La<sub>5</sub>PtZn<sub>4</sub>(110) surface (P4/mmm), t<sub>film</sub> = 10.5 Å; DFT (r2SCAN); density of states within about 0.2 eV of the Fermi energy 0.798 states/eV per atom
AgAuCuSn(11-20) surface (P3m1), t<sub>film</sub> = 6.3 Å; DFT-PBEsol (remark: doubtful); density of states within about 0.2 eV of the Fermi energy 0.347 states/eV per atom
Ta10Nb (C2/m), (001) surface, 21.3 Å film; r²SCAN+SOC; density of states within about 0.2 eV of the Fermi energy 1.213 states/eV per atom
TiZnGa (P-6m2), (11-20) surface, 16.7 Å film; r²SCAN+SOC; density of states within about 0.2 eV of the Fermi energy 0.480 states/eV per atom
Cu<sub>2</sub>NiAsS<sub>4</sub>(100) surface (I-42m), t<sub>film</sub> = 7.8 Å; DFT (r2SCAN); density of states within about 0.2 eV of the Fermi energy 0.519 states/eV per atom
anti-rutile dititanium nitride(001) surface, t<sub>film</sub> = 7.5 Å; BLYP; density of states within about 0.2 eV of the Fermi energy 1.048 states/eV per atom
Ca<sub>3</sub>Ag<sub>2</sub>Ge<sub>4</sub>(010) surface (C2/m), t<sub>film</sub> = 4.4 Å; DFT (r2SCAN); density of states within about 0.2 eV of the Fermi energy 0.543 states/eV per atom
RuRh<sub>2</sub>Pt(100) surface (I4/mmm), t<sub>film</sub> = 7.6 Å; r²SCAN+SOC; density of states within about 0.2 eV of the Fermi energy 1.604 states/eV per atom
Ti<sub>4</sub>Fe(100) surface (I4/m), t<sub>film</sub> = 7.1 Å; DFT (LDA); density of states within about 0.2 eV of the Fermi energy 1.464 states/eV per atom
Ti<sub>4</sub>InSnC<sub>2</sub>(11-20) surface (P-6m2), t<sub>film</sub> = 6.2 Å; DFT-PBEsol; density of states within about 0.2 eV of the Fermi energy 0.826 states/eV per atom
ZrIrP (P-62m); r²SCAN+SOC; density of states within about 0.2 eV of the Fermi energy 0.636 states/eV per atom
ScHf<sub>3</sub>Te<sub>8</sub> (C2/m), atomically thin sheet, 1 ML; r²SCAN+D3(BJ); density of states within about 0.2 eV of the Fermi energy 0.190 states/eV per atom